Calculated properties

formula & case & method & remark & result \\
\hline
amorphous Hf62La25Zr13 oxynitride with 31% N & - & r²SCAN+rVV10 & a learned potential made the glass & dielectric constant (electronic part) 5.25; static relative permittivity 24.8 \\
amorphous Al56Si44 oxynitride with 5% N & - & r²SCAN+rVV10 & a learned potential made the glass & minimum thermal conductivity at 300 K (Cahill-Pohl model) 1.3 W/m-K; κ_min (Cahill-Pohl, high-T limit) 1.6 W/m-K; longitudinal elastic wave speed 6.88 km s⁻¹; vT 4.01 km s⁻¹ \\
a-Hf0.5La0.34Al0.16OxNy (N/(N+O) = 0.21) & - & r²SCAN+rVV10 & a learned potential made the glass & ρ 7.537 g/cc; E-modulus 118.354 GPa; average cation coordination number 5.897; avg. bond length 2.240 Å; energy of formation from the elements -3.207 eV/atom \\
a-O0.7143Ta0.2857 & copper-on-tantalum substitution, mean over sites & HSE06 & this method failed its lab check; a learned potential made the glass & effective U for charge state -3 2.39 eV \\